* Co2NiPd (space group P4/nmm): DFT-PBEsol compression modulus 225 GPa
* CdPb4Se5 (space group I4/mmm), in the unit cell of CdSn4Se5: PET-OMat-S (machine-learned potential) compression modulus 57 GPa
* NbW6 (space group C2/m): MACE-MPA-0 (machine-learned potential) compression modulus 346 GPa
* Zr6CSb (space group R-3): MACE-MPA-0 (machine-learned potential) compression modulus 107 GPa